With r2SCAN+SOC, we obtain for hole-type charge carriers in RbAg3S2 (C2/m, #12) (remark: The undoped crystal's own electrons and holes change the coefficient by 10 μV/K or more up to 10¹⁸ per cm³ at 600 K and up to 10¹⁹ at 900 K, and the second set's often at heavier doping and lower temperature too. Those values, of which some even have their sign reversed, hang on the gap, and on giving electrons and holes the same relaxation time. r2SCAN usually makes a gap too narrow. HSE06 gives these bands a gap of 1.15 eV) a S at carrier concentration 1e+18 cm⁻³ and T = 300 K of 577 μV/K, a S at carrier concentration 1e+19 cm⁻³ and T = 300 K of 380 μV/K, a S at carrier concentration 1e+20 cm⁻³ and T = 300 K of 193 μV/K and a S at carrier concentration 1e+21 cm⁻³ and T = 300 K of 54 μV/K.

With HSE06+SOC, we obtain for conduction-band electrons in Ag3Hg2In3Te8 (P-4, #81) a S at carrier concentration 1e+18 cm⁻³ and T = 300 K of -145 μV/K and a S at carrier concentration 1e+19 cm⁻³ and T = 300 K of -48 μV/K.

Calculations on conduction-band electrons in R-diniobium pentoxide with HSE06+SOC yield a S at carrier concentration 1e+18 cm⁻³ and T = 300 K of -463 μV/K, a S at carrier concentration 1e+19 cm⁻³ and T = 300 K of -269 μV/K, a S at carrier concentration 1e+20 cm⁻³ and T = 300 K of -104 μV/K and a S at carrier concentration 1e+21 cm⁻³ and T = 300 K of -40 μV/K.

Calculations on hole-type charge carriers in Ca6ZrS8 (Fm-3m, #225) with HSE06+SOC yield a S at carrier concentration 1e+18 cm⁻³ and T = 300 K of 566 μV/K, a S at carrier concentration 1e+19 cm⁻³ and T = 300 K of 369 μV/K, a S at carrier concentration 1e+20 cm⁻³ and T = 300 K of 187 μV/K and a S at carrier concentration 1e+21 cm⁻³ and T = 300 K of 75 μV/K.

Calculations on holes in SrCaMo2O8 (I-4m2) with r2SCAN+SOC (remark: The holes are so heavy that they may hop rather than move in bands, which the calculation assumes) yield a S at carrier concentration 1e+18 cm⁻³ and T = 300 K of 812 μV/K, a S at carrier concentration 1e+19 cm⁻³ and T = 300 K of 614 μV/K, a S at carrier concentration 1e+20 cm⁻³ and T = 300 K of 416 μV/K and a S at carrier concentration 1e+21 cm⁻³ and T = 300 K of 223 μV/K.

With HSE06+SOC, we obtain for conduction-band electrons in Te3SeO8 (P-1, #2) a S at carrier concentration 1e+18 cm⁻³ and T = 300 K of -574 μV/K, a S at carrier concentration 1e+19 cm⁻³ and T = 300 K of -376 μV/K, a S at carrier concentration 1e+20 cm⁻³ and T = 300 K of -186 μV/K and a S at carrier concentration 1e+21 cm⁻³ and T = 300 K of -70 μV/K.

Calculations on conduction-band electrons in Pb8Zn(BO3)6 (R-3, #148) with r2SCAN+SOC yield a S at carrier concentration 1e+18 cm⁻³ and T = 300 K of -679 μV/K, a S at carrier concentration 1e+19 cm⁻³ and T = 300 K of -481 μV/K, a S at carrier concentration 1e+20 cm⁻³ and T = 300 K of -283 μV/K and a S at carrier concentration 1e+21 cm⁻³ and T = 300 K of -90 μV/K.

Calculations on holes in Ag2CdGeTeSe3 (Cm) with r2SCAN+SOC (remark: The undoped crystal's own electrons and holes change the coefficient by 10 μV/K or more up to 10¹⁸ per cm³ at 300 K, up to 10¹⁹ at 600 K and up to 10²⁰ at 900 K, and the second set's often at heavier doping and lower temperature too. Those values, of which some even have their sign reversed, hang on the gap, and on giving electrons and holes the same relaxation time. r2SCAN usually makes a gap too narrow. HSE06 gives these bands a gap of 0.65 eV) yield a S at carrier concentration 1e+18 cm⁻³ and T = 300 K of 403 μV/K, a S at carrier concentration 1e+19 cm⁻³ and T = 300 K of 272 μV/K, a S at carrier concentration 1e+20 cm⁻³ and T = 300 K of 138 μV/K and a S at carrier concentration 1e+21 cm⁻³ and T = 300 K of 57 μV/K.

Calculations on conduction-band electrons in ordered Hg0.5Zn0.5Se (Pmn21, #31) with HSE06+SOC yield a S at carrier concentration 1e+18 cm⁻³ and T = 300 K of -178 μV/K and a S at carrier concentration 1e+19 cm⁻³ and T = 300 K of -58 μV/K.

With HSE06+SOC, we obtain for hole-type charge carriers in SrMgGe (Pnma, #62) a S at carrier concentration 1e+18 cm⁻³ and T = 300 K of 424 μV/K, a S at carrier concentration 1e+19 cm⁻³ and T = 300 K of 236 μV/K, a S at carrier concentration 1e+20 cm⁻³ and T = 300 K of 92 μV/K and a S at carrier concentration 1e+21 cm⁻³ and T = 300 K of 35 μV/K.

Calculations on holes in Sr2Sb2O2Se3 (C2/m) with r2SCAN+SOC (remark: The undoped crystal's own electrons and holes change the coefficient by 10 μV/K or more up to 10¹⁸ per cm³ at 900 K, and the second set's often at heavier doping and lower temperature too. Those values hang on the gap, and on giving electrons and holes the same relaxation time. r2SCAN usually makes a gap too narrow. HSE06 gives these bands a gap of 1.12 eV) yield a S at carrier concentration 1e+18 cm⁻³ and T = 300 K of 407 μV/K, a S at carrier concentration 1e+19 cm⁻³ and T = 300 K of 216 μV/K, a S at carrier concentration 1e+20 cm⁻³ and T = 300 K of 82 μV/K and a S at carrier concentration 1e+21 cm⁻³ and T = 300 K of 32 μV/K.

Calculations on hole-type charge carriers in orthorhombic Y2TiO5 (Pnma, #62) with r2SCAN+SOC yield a S at carrier concentration 1e+18 cm⁻³ and T = 300 K of 704 μV/K, a S at carrier concentration 1e+19 cm⁻³ and T = 300 K of 505 μV/K, a S at carrier concentration 1e+20 cm⁻³ and T = 300 K of 306 μV/K and a S at carrier concentration 1e+21 cm⁻³ and T = 300 K of 105 μV/K.

Calculations on hole-type charge carriers in ordered PbZr0.5Ti0.5O3 (R3m, #160) with HSE06+SOC yield a S at carrier concentration 1e+18 cm⁻³ and T = 300 K of 560 μV/K, a S at carrier concentration 1e+19 cm⁻³ and T = 300 K of 362 μV/K, a S at carrier concentration 1e+20 cm⁻³ and T = 300 K of 174 μV/K and a S at carrier concentration 1e+21 cm⁻³ and T = 300 K of 48 μV/K.

Calculations on conduction-band electrons in tetragonal strontium tungsten oxide with r2SCAN+SOC yield a S at carrier concentration 1e+18 cm⁻³ and T = 300 K of -672 μV/K, a S at carrier concentration 1e+19 cm⁻³ and T = 300 K of -474 μV/K, a S at carrier concentration 1e+20 cm⁻³ and T = 300 K of -281 μV/K and a S at carrier concentration 1e+21 cm⁻³ and T = 300 K of -124 μV/K.

With r2SCAN+SOC, we obtain for hole-type charge carriers in Sr4Al6MoO16 (I-4m2, #119) a S at carrier concentration 1e+18 cm⁻³ and T = 300 K of 573 μV/K, a S at carrier concentration 1e+19 cm⁻³ and T = 300 K of 376 μV/K, a S at carrier concentration 1e+20 cm⁻³ and T = 300 K of 189 μV/K and a S at carrier concentration 1e+21 cm⁻³ and T = 300 K of 58 μV/K.

With r2SCAN+SOC, we obtain for hole-type charge carriers in Sr4Nb2O9 (P63/m, #176) (remark: The holes are so heavy that they may hop rather than move in bands, which the calculation assumes) a S at carrier concentration 1e+18 cm⁻³ and T = 300 K of 754 μV/K, a S at carrier concentration 1e+19 cm⁻³ and T = 300 K of 556 μV/K, a S at carrier concentration 1e+20 cm⁻³ and T = 300 K of 358 μV/K and a S at carrier concentration 1e+21 cm⁻³ and T = 300 K of 160 μV/K.

Calculations on conduction-band electrons in bis(thiourea) cadmium thiocyanate (P-1, #2) with HSE06+SOC yield a S at carrier concentration 1e+18 cm⁻³ and T = 300 K of -642 μV/K, a S at carrier concentration 1e+19 cm⁻³ and T = 300 K of -445 μV/K, a S at carrier concentration 1e+20 cm⁻³ and T = 300 K of -259 μV/K and a S at carrier concentration 1e+21 cm⁻³ and T = 300 K of -109 μV/K.

Calculations on conduction-band electrons in Sc4O4Se3 (Amm2, #38) with r2SCAN+SOC (remark: The undoped crystal's own electrons and holes change the coefficient by 10 μV/K or more up to 10¹⁸ per cm³ at 900 K, and the second set's often at heavier doping and lower temperature too. Those values hang on the gap, and on giving electrons and holes the same relaxation time. r2SCAN usually makes a gap too narrow. HSE06 gives these bands a gap of 1.39 eV) yield a S at carrier concentration 1e+18 cm⁻³ and T = 300 K of -527 μV/K, a S at carrier concentration 1e+19 cm⁻³ and T = 300 K of -330 μV/K, a S at carrier concentration 1e+20 cm⁻³ and T = 300 K of -141 μV/K and a S at carrier concentration 1e+21 cm⁻³ and T = 300 K of -17 μV/K.

With r2SCAN+SOC, we obtain for holes in Al5O6(BO3) (Cmc21) (remark: The holes are so heavy that they may hop rather than move in bands, which the calculation assumes) a S at carrier concentration 1e+18 cm⁻³ and T = 300 K of 767 μV/K, a S at carrier concentration 1e+19 cm⁻³ and T = 300 K of 568 μV/K, a S at carrier concentration 1e+20 cm⁻³ and T = 300 K of 369 μV/K and a S at carrier concentration 1e+21 cm⁻³ and T = 300 K of 167 μV/K.

Calculations on conduction-band electrons in Ca4BiNTe (Cmcm, #63) with r2SCAN+SOC (remark: The undoped crystal's own electrons and holes change the coefficient by 10 μV/K or more up to 10¹⁸ per cm³ at 900 K, and the second set's often at heavier doping and lower temperature too. Those values hang on the gap, and on giving electrons and holes the same relaxation time. r2SCAN usually makes a gap too narrow. HSE06 gives these bands a gap of 0.87 eV) yield a S at carrier concentration 1e+18 cm⁻³ and T = 300 K of -367 μV/K, a S at carrier concentration 1e+19 cm⁻³ and T = 300 K of -181 μV/K and a S at carrier concentration 1e+20 cm⁻³ and T = 300 K of -56 μV/K.

Calculations on conduction-band electrons in Zn5Al2S8 (I-4m2, #119) with r2SCAN+SOC yield a S at carrier concentration 1e+18 cm⁻³ and T = 300 K of -311 μV/K, a S at carrier concentration 1e+19 cm⁻³ and T = 300 K of -134 μV/K and a S at carrier concentration 1e+20 cm⁻³ and T = 300 K of -38 μV/K.

With HSE06+SOC, we obtain for conduction-band electrons in Al5C3N (P63mc, #186) a S at carrier concentration 1e+18 cm⁻³ and T = 300 K of -478 μV/K, a S at carrier concentration 1e+19 cm⁻³ and T = 300 K of -283 μV/K, a S at carrier concentration 1e+20 cm⁻³ and T = 300 K of -116 μV/K and a S at carrier concentration 1e+21 cm⁻³ and T = 300 K of -26 μV/K.

Calculations on hole-type charge carriers in TlC6OF5 (P-1, #2) with HSE06+SOC (remark: The holes are so heavy that they may hop rather than move in bands, which the calculation assumes) yield a S at carrier concentration 1e+18 cm⁻³ and T = 300 K of 655 μV/K, a S at carrier concentration 1e+19 cm⁻³ and T = 300 K of 457 μV/K, a S at carrier concentration 1e+20 cm⁻³ and T = 300 K of 262 μV/K and a S at carrier concentration 1e+21 cm⁻³ and T = 300 K of 88 μV/K.

Calculations on hole-type charge carriers in Fe2P-type Pt2Ge with HSE06+SOC yield a S at carrier concentration 1e+18 cm⁻³ and T = 300 K of 2 μV/K, a S at carrier concentration 1e+19 cm⁻³ and T = 300 K of 2 μV/K, a S at carrier concentration 1e+20 cm⁻³ and T = 300 K of 2 μV/K and a S at carrier concentration 1e+21 cm⁻³ and T = 300 K of 2 μV/K.

With HSE06+SOC, we obtain for conduction-band electrons in indium oxide bromide (Pmmn, #59) a S at carrier concentration 1e+18 cm⁻³ and T = 300 K of -332 μV/K, a S at carrier concentration 1e+19 cm⁻³ and T = 300 K of -150 μV/K and a S at carrier concentration 1e+20 cm⁻³ and T = 300 K of -41 μV/K.

With HSE06+SOC, we obtain for hole-type charge carriers in BaAu2F12 (P-4m2, #115) a S at carrier concentration 1e+18 cm⁻³ and T = 300 K of 697 μV/K, a S at carrier concentration 1e+19 cm⁻³ and T = 300 K of 499 μV/K, a S at carrier concentration 1e+20 cm⁻³ and T = 300 K of 305 μV/K and a S at carrier concentration 1e+21 cm⁻³ and T = 300 K of 141 μV/K.

Calculations on holes in K2Na(NH2)3 (P42/m) with HSE06+SOC (remark: The holes are so heavy that they may hop rather than move in bands, which the calculation assumes) yield a S at carrier concentration 1e+18 cm⁻³ and T = 300 K of 723 μV/K, a S at carrier concentration 1e+19 cm⁻³ and T = 300 K of 524 μV/K, a S at carrier concentration 1e+20 cm⁻³ and T = 300 K of 326 μV/K and a S at carrier concentration 1e+21 cm⁻³ and T = 300 K of 128 μV/K.

With HSE06+SOC, we obtain for hole-type charge carriers in BaVO2(AsO4) (P21/c, #14) a S at carrier concentration 1e+18 cm⁻³ and T = 300 K of 694 μV/K, a S at carrier concentration 1e+19 cm⁻³ and T = 300 K of 495 μV/K, a S at carrier concentration 1e+20 cm⁻³ and T = 300 K of 297 μV/K and a S at carrier concentration 1e+21 cm⁻³ and T = 300 K of 99 μV/K.

Calculations on conduction-band electrons in AgBi2InS5 (Cmc21, #36) with HSE06+SOC yield a S at carrier concentration 1e+18 cm⁻³ and T = 300 K of -478 μV/K, a S at carrier concentration 1e+19 cm⁻³ and T = 300 K of -284 μV/K, a S at carrier concentration 1e+20 cm⁻³ and T = 300 K of -113 μV/K and a S at carrier concentration 1e+21 cm⁻³ and T = 300 K of -48 μV/K.

With HSE06+SOC, we obtain for hole-type charge carriers in BaZrTeO6 (P-31c, #163) a S at carrier concentration 1e+18 cm⁻³ and T = 300 K of 673 μV/K, a S at carrier concentration 1e+19 cm⁻³ and T = 300 K of 476 μV/K, a S at carrier concentration 1e+20 cm⁻³ and T = 300 K of 286 μV/K and a S at carrier concentration 1e+21 cm⁻³ and T = 300 K of 117 μV/K.

Calculations on hole-type charge carriers in Sr2GaGeP (P21/m, #11) with r2SCAN+SOC (remark: The undoped crystal's own electrons and holes change the coefficient by 10 μV/K or more up to 10¹⁸ per cm³ at 300 K, up to 10¹⁹ at 600 K and up to 10²⁰ at 900 K, and the second set's often at heavier doping and lower temperature too. Those values hang on the gap, and on giving electrons and holes the same relaxation time. r2SCAN usually makes a gap too narrow. HSE06 gives these bands a gap of 0.39 eV) yield a S at carrier concentration 1e+18 cm⁻³ and T = 300 K of 181 μV/K, a S at carrier concentration 1e+19 cm⁻³ and T = 300 K of 183 μV/K and a S at carrier concentration 1e+20 cm⁻³ and T = 300 K of 62 μV/K.

Calculations on conduction-band electrons in TiP-type HfAs (P63/mmc, #194) with HSE06+SOC yield a S at carrier concentration 1e+18 cm⁻³ and T = 300 K of -21 μV/K, a S at carrier concentration 1e+19 cm⁻³ and T = 300 K of -21 μV/K, a S at carrier concentration 1e+20 cm⁻³ and T = 300 K of -22 μV/K and a S at carrier concentration 1e+21 cm⁻³ and T = 300 K of -19 μV/K.